DFT results

[Ge(HO2)(OH)3(H2O)](aq), trigonal bipyramidal, singlet, ligand bound by 1 O, protonated at O; ligand, in any protonation state: peroxide by ωB97M-V/SMD//B3LYP-D4 with no outer waters → HOMO energy -10.421 eV, LUMO eigenvalue (state may have diffuse character) 0.524 eV, continuum solvation energy -135.6 kJ mol⁻¹, electric dipole moment (μ) 9.31 D
[Pd(C3H4N2)(H2O)3]²⁺(aq), square planar, singlet, ligand bound by 1 ring N, protonated at ring N; ligand, in any protonation state: pyrazole by ωB97M-V/SMD//B3LYP-D4 with no outer waters → HOMO energy -10.023 eV, LUMO eigenvalue (state may have diffuse character) -0.855 eV, continuum solvation energy -878.7 kJ mol⁻¹, dipole moment (origin at the center of mass) 8.73 D
monocation [Pt(C2H3O2)(H2O)3]⁺ in water solution, square planar, singlet, ligand bound by 1 carboxyl O; ligand, in any protonation state: acetate by ωB97M-V/SMD//B3LYP-D4 with no outer waters → HOMO energy -9.941 eV, LUMO eigenvalue (state may have diffuse character) 0.452 eV, continuum solvation energy -319.8 kJ mol⁻¹, dipole moment (origin at the center of mass) 10.15 D
[MoO2(C2H4NO2)(OH)(H2O)](aq), distorted octahedral, singlet, ligand bound by 1 amine N and 1 carboxyl O; ligand, in any protonation state: glycinate by ωB97M-V/SMD//B3LYP-D4 with no outer waters → HOMO energy -10.466 eV, LUMO eigenvalue (state may have diffuse character) -0.062 eV, continuum solvation energy -168.7 kJ mol⁻¹, electric dipole moment (μ) 14.70 D
[Zn(OH)3(H2O)]⁻ in aqueous solution, distorted tetrahedral, singlet by ωB97M-V/SMD//B3LYP-D4 with no outer waters → HOMO energy -9.768 eV, LUMO eigenvalue (state may have diffuse character) 0.806 eV, continuum solvation energy -361.9 kJ mol⁻¹, dipole moment (origin at the center of mass) 9.15 D
[MoCl(H2O)5]²⁺(aq), spin-3/2 octahedral complex by ωB97M-V/SMD//B3LYP-D4 with no outer waters → HOMO energy -9.167 eV, LUMO eigenvalue (state may have diffuse character) 0.277 eV, continuum solvation energy -1019.2 kJ mol⁻¹, dipole moment (origin at the center of mass) 16.89 D
[TiF4(H2O)2]⁻ in aqueous solution, octahedral coordination, spin doublet by ωB97M-V/SMD//B3LYP-D4 with no outer waters → HOMO energy -7.093 eV, LUMO eigenvalue (state may have diffuse character) 0.691 eV, continuum solvation energy -374.7 kJ mol⁻¹, dipole moment (origin at the center of mass) 14.49 D
[Ag(CN)2]⁻ in aqueous solution, linear, singlet, ligand bound by 2 C; ligand, in any protonation state: cyanide by ωB97M-V/SMD//B3LYP-D4 with no outer waters → HOMO energy -9.870 eV, LUMO eigenvalue (state may have diffuse character) 1.180 eV, continuum solvation energy -181.4 kJ mol⁻¹, dipole moment (origin at the center of mass) 0.01 D